We ran DFT-PBEsol on a Li-on-Zn substitution in Mg3ZnO4 (Pm-3m) (1 of 4 replaced) and found that its energy of substitution is -0.18 eV.